Ir5/Ir(111), lowest form found, unreacted with the surface by RPBE (remark: the same calculation in r2SCAN+rVV10 missed its lab check; a larger cell may hold a lower, longer shape) -> energy cost of splitting off one atom as an isolated adatom 1.36 eV
supported cluster of 3 tungsten atoms on bare β-Si3N4(0001), lowest form found, unreacted with the surface by rev-vdW-DF2 (remark: the same calculation in r2SCAN+rVV10 missed its lab check; an atom lies within the surface; rests on an intact structure that is metastable against reacting with the surface; the surface is metastable, as it has a lower form) -> energy cost of splitting off one atom as an isolated adatom 0.26 eV